phenacite-type germanium(IV) nitride, (0001) surface, 6.2 Å thick
functional: GGA-PBE
surface energy σ: 1.86 J/m2

hexagonal SrAlGe (P-6m2, No. 187), (11-20) surface, 8.6 Å thick
functional: r²SCAN+SOC
surface energy σ: 0.88 J/m2

tetragonal LaCuSbO (P4/nmm, No. 129), (100) surface, 4.1 Å thick
functional: PW91
surface energy σ: 0.68 J/m2

alpha-vanadia (Pmmn, No. 59), (010) surface, 17.3 Å thick
functional: PET-OMAD-S (machine-learned potential)
surface energy σ: 0.68 J/m2

tetragonal LaNiSi (I41md, No. 109), (110) surface, 4.4 Å thick
functional: GGA-PBE
surface energy σ: 1.12 J/m2

GeSiO4 (P21/c), (001) surface, 9.4 Å film
functional: GGA-PBEsol
surface energy σ: 1.81 J/m2

rhombohedral Ga2S3 (gallium sesquisulfide) (R-3, No. 148), (11-20) surface, 9.3 Å thick
functional: RPBE+D3
remark: doubtful: it includes the strain energy of another functional's geometry
surface energy σ: 0.22 J/m2

monoclinic Na6ZnGe2 (C2/m, No. 12), (010) surface, 5.2 Å thick
functional: vdW-DF
remark: doubtful: it includes the strain energy of another functional's geometry
surface energy σ: 0.42 J/m2